Calculated properties

1. Ga2IrRhTi2Li2 (space group P-4m2, #115), Mössbauer hyperfine parameters of 193Ir: r2SCAN meta-GGA Ir Mössbauer isomer shift with respect to iridium metal 1.30 mm/s
2. C15 ScIr2 (space group Fd-3m), 193Ir Mössbauer spectrum: r2SCAN meta-GGA Ir Mössbauer isomer shift with respect to iridium metal 1.13 mm/s
3. Pd2IrSc4 (space group R-3m, #166), Mössbauer hyperfine parameters of 193Ir: r2SCAN meta-GGA Ir Mössbauer isomer shift with respect to iridium metal 1.81 mm/s
4. IrYAsO (space group P4/nmm, #129), Mössbauer hyperfine parameters of 193Ir: r2SCAN meta-GGA Ir Mössbauer isomer shift with respect to iridium metal -0.79 mm/s
5. PdIrCe2Ge4 (space group Amm2, #38), Mössbauer hyperfine parameters of 193Ir: r2SCAN meta-GGA Ir Mössbauer isomer shift with respect to iridium metal 0.32 mm/s
6. IrRhMn2 (space group I4/mmm, #139), Mössbauer hyperfine parameters of 193Ir: r2SCAN meta-GGA Ir Mössbauer isomer shift with respect to iridium metal 0.92 mm/s
7. Al3PdIr2 (space group P4/mmm, #123), Mössbauer hyperfine parameters of 193Ir: r2SCAN meta-GGA Ir Mössbauer isomer shift with respect to iridium metal -0.27 mm/s
8. Zn3Pt2IrLa3 (space group P-62m, #189), Mössbauer hyperfine parameters of 193Ir: r2SCAN meta-GGA Ir Mössbauer isomer shift with respect to iridium metal 1.07 mm/s
9. PdIrMg4La2 (space group Amm2, #38), Mössbauer hyperfine parameters of 193Ir: r2SCAN meta-GGA Ir Mössbauer isomer shift with respect to iridium metal 1.69 mm/s
10. IrZrLa (space group P4/nmm, #129), Mössbauer hyperfine parameters of 193Ir: r2SCAN meta-GGA Ir Mössbauer isomer shift with respect to iridium metal 2.55 mm/s
11. MgIrO4 (space group Pnc2), 193Ir Mössbauer spectrum: r2SCAN meta-GGA Ir Mössbauer isomer shift with respect to iridium metal 0.50 mm/s
12. IrRh2Cr (space group P4/mmm, #123), Mössbauer hyperfine parameters of 193Ir: r2SCAN meta-GGA Ir Mössbauer isomer shift with respect to iridium metal 0.98 mm/s
13. IrRhBaSi2 (space group I-4m2, #119), Mössbauer hyperfine parameters of 193Ir: r2SCAN meta-GGA Ir Mössbauer isomer shift with respect to iridium metal 0.12 mm/s
14. InIr2B2 (space group I4/mmm, #139), Mössbauer hyperfine parameters of 193Ir: r2SCAN meta-GGA Ir Mössbauer isomer shift with respect to iridium metal -0.15 mm/s
15. IrPtCuS4 (space group Imma, #74), Mössbauer hyperfine parameters of 193Ir: r2SCAN meta-GGA Ir Mössbauer isomer shift with respect to iridium metal -0.55 mm/s
16. Zn2IrNi9 (space group P4/mmm, #123), Mössbauer hyperfine parameters of 193Ir: r2SCAN meta-GGA Ir Mössbauer isomer shift with respect to iridium metal 0.87 mm/s
17. InIrLa4 (space group C2/c, #15), Mössbauer hyperfine parameters of 193Ir: r2SCAN meta-GGA Ir Mössbauer isomer shift with respect to iridium metal 2.17 mm/s
18. Rb2MnIr3O12 (space group R-3m), 193Ir Mössbauer spectrum: r2SCAN meta-GGA Ir Mössbauer isomer shift with respect to iridium metal 0.65 mm/s
19. GaIrLa2 (space group P21/m, #11), Mössbauer hyperfine parameters of 193Ir: r2SCAN meta-GGA Ir Mössbauer isomer shift with respect to iridium metal 2.16 mm/s
20. IrCaLiH6 (space group F-43m, #216), Mössbauer hyperfine parameters of 193Ir: r2SCAN meta-GGA Ir Mössbauer isomer shift with respect to iridium metal 0.58 mm/s, Ir Mössbauer ΔE_Q 0.00 mm/s
21. IrScAcO6 (space group P312, #149), Mössbauer hyperfine parameters of 193Ir: r2SCAN meta-GGA Ir Mössbauer isomer shift with respect to iridium metal 0.85 mm/s
22. TiMnIrSi (space group F-43m), 193Ir Mössbauer spectrum: r2SCAN meta-GGA Ir Mössbauer isomer shift with respect to iridium metal 0.57 mm/s, Ir Mössbauer ΔE_Q 0.00 mm/s
23. Ir2NiY2 (space group C2/c, #15), Mössbauer hyperfine parameters of 193Ir: r2SCAN meta-GGA Ir Mössbauer isomer shift with respect to iridium metal 1.87 mm/s
24. Zn2IrCa6 (space group P21/c, #14), Mössbauer hyperfine parameters of 193Ir: r2SCAN meta-GGA Ir Mössbauer isomer shift with respect to iridium metal 3.20 mm/s
25. CoIr (space group Pnma), 193Ir Mössbauer spectrum: r2SCAN meta-GGA Ir Mössbauer isomer shift with respect to iridium metal 0.64 mm/s
26. IrLaCaO6 (space group P-31c, #163), Mössbauer hyperfine parameters of 193Ir: r2SCAN meta-GGA Ir Mössbauer isomer shift with respect to iridium metal 1.62 mm/s
27. Ga3IrNb2 (space group P63/mmc, #194), Mössbauer hyperfine parameters of 193Ir: r2SCAN meta-GGA Ir Mössbauer isomer shift with respect to iridium metal 0.02 mm/s
28. Al4IrNi2Co (space group R-3m, #166), Mössbauer hyperfine parameters of 193Ir: r2SCAN meta-GGA Ir Mössbauer isomer shift with respect to iridium metal 0.32 mm/s
29. In6IrMg12 (space group R-3, #148), Mössbauer hyperfine parameters of 193Ir: r2SCAN meta-GGA Ir Mössbauer isomer shift with respect to iridium metal -0.62 mm/s
30. IrCoTa (space group C2/m, #12), Mössbauer hyperfine parameters of 193Ir: r2SCAN meta-GGA Ir Mössbauer isomer shift with respect to iridium metal 1.56 mm/s
31. V5Cr4Ir (space group P4/mmm), 193Ir Mössbauer spectrum: r2SCAN meta-GGA Ir Mössbauer isomer shift with respect to iridium metal 1.29 mm/s
32. IrPtP (space group P21/c), 193Ir Mössbauer spectrum: r2SCAN meta-GGA Ir Mössbauer isomer shift with respect to iridium metal -0.16 mm/s